Calculated properties

Q: What does DD-RSH-CAM give for SnO2 (Ama2)?
A: The calculated band gap is 6.2 eV.
Measurements on SnO2 (tetragonal, P42/mnm) find a band gap of 3.6 eV.

Q: What does optPBE-vdW give for CuAuBa2P2 (No. 187) (P = 6 GPa)?
A: The volume is 23 Å³ per atom.

Q: What does PET-OMat-S (machine-learned potential) give for Ni3TiSi2 (No. 12)?
A: The energy of formation is -0.6 eV per atom.

Q: What does PBEsol give for SnSrS3 (No. 63)?
A: The elastic Debye temperature is 301.7 K.